Computed values

r²SCAN+rVV10 gives a surface Si atom (bonded to H, Si and Ge, and to N of the adsorbate; level with the adsorbate-free surface's top heavy atom) beside reacted Al(NMe2)3 (inserted into a surface Ge-Si bond) on H/Si0.5Ge0.5(100)-(2×1) with two H per dimer, one on each atom (areal coverage of 0.82 per square nanometer) (remark: one random arrangement of the alloy; other products may be lower) a bond length Si-H of 1.50 Å, a bond length Si-Si of 2.37 Å, a bond length Si-Ge of 2.39 Å and a bond length Si-N (to the adsorbate) of 1.85 Å.
r²SCAN+rVV10 predicts that a Si atom (in C4H13N2Si; bonded to H and 2 N, and to O of the surface) of the adsorbed product of the step O-H* + SiH(NMe2)3 → O-SiH(NMe2)2* + HNMe2 on hydroxylated m-HfO2(-111) surface with terminal OH, bridging OH and H2O coverages of 2.3, 2.3 and 2.3 nm⁻² (areal coverage of 0.76 per square nanometer) (remark: the product may have lower forms) has a bond length Si-H of 1.48 Å, a shortest bond length Si-N of 1.71 Å, a longest bond length Si-N of 1.80 Å, a bond length Si-O (to the surface) of 1.61 Å and a height above the adsorbate-free surface's top heavy atom of 0.8 Å.
r²SCAN+rVV10 gives a surface Si atom (bonded to H and 2 N, and to O of the adsorbate; 0.1 Å below the adsorbate-free surface's top heavy atom) beside reacted O3 (split into OH (with H from the slab, on Si), O (on Si) and O (on N)) on β-Si3N4(0001) with 6.0 Si-H and 6.0 NH per nm² (areal coverage of 0.67 per square nanometer) (remark: other products may be lower) a bond length Si-H of 1.47 Å, a shortest bond length Si-N of 1.72 Å, a longest bond length Si-N of 1.76 Å and a bond length Si-O (to the adsorbate) of 1.61 Å.
r²SCAN+rVV10 predicts that a surface Si atom (bonded to H and 2 Si, and to C of the adsorbate; 1.4 Å below the adsorbate-free surface's top heavy atom) beside reacted HCHO (inserted into a surface Si-Si bond) on Si(100)-(2×1), with one OH and one H on each dimer, and every OH on the same side of the row (coverage 0.85 per nm²) (remark: the surface is metastable, as it has a lower form; other products may be lower) has a bond length Si-H of 1.50 Å, a shortest bond length Si-Si of 2.34 Å, a longest bond length Si-Si of 2.36 Å and a bond length Si-C (to the adsorbate) of 1.92 Å.
r²SCAN+rVV10 gives a Si atom (in C6H16NSi; bonded to 2 H and N, and to N of the surface) of reacted SiH3(NiPr2) (split into C6H16NSi (on Al and N) and H (on Al)) on clean AlN(10-10) (areal coverage of 1.08 per square nanometer) (remark: other products may be lower) a bond length Si-H of 1.48 Å, a bond length Si-N of 1.87 Å, a bond length Si-N (to the surface) of 1.72 Å and a height above the adsorbate-free surface's top heavy atom of 1.8 Å.